Computed values

formula & system & theory & ionization potential [eV] \\
\hline
SnS2 & sheet, two layers, turned 180°, S over S & optB88-vdW & 6.94 \\
MoTe2 & sheet, two layers, turned 180°, Te over a hollow & DFT-r2SCAN & 5.00 \\